[DD-PBE0 on HSE06 geometries] 4H-SiC, complex formed by interstitial H and a C-on-Si antisite, 4H polytype, charge 0, spin 1/2, on the hexagonal site of Si, about Cs symmetry, nucleus: Si with 4 C at 1.88 to 1.94 Å, 3.05 Å from the atom with the most spin, mean of 2 alike (remark: the isotropic part lacks core polarization): A_iso(²⁹Si) = -23.1 MHz, anisotropic HF interaction constant b for ²⁹Si (defined by A∥ = a + 2b) = -1.63 MHz
[DD-PBE0 on HSE06 geometries] Si, complex formed by interstitial Co and C on a lattice site, charge 0, spin 1/2, about C2v symmetry, nucleus: Si with 4 Si at 2.35 to 2.46 Å and 1 Co at 2.66 Å, 2.66 Å from the atom with the most spin, mean of 4 alike (remark: rough, as it's sensitive to the k-mesh; the isotropic part lacks core polarization): A_iso(²⁹Si) = -10.7 MHz, anisotropic HF interaction constant b for ²⁹Si (defined by A∥ = a + 2b) = 1.60 MHz